DFT results

Compound & Symmetry & Method & Single-axis r.m.s. atomic displacement √⟨u²⟩ of Sn at T = 298 K (r2SCAN meta-GGA) [angstrom] \\
\hline
Ni-Sn compound Ni3Sn & P6_3/mmc & r2SCAN, harmonic & 0.0662 \\